First-principles data

Compound  Space group  Theory  Length of lattice vector a [Å]
cesium rubidium gadolinium chloride (Cs₂RbGdCl₆)  Fm3̄m, #225  PBE+U  11.64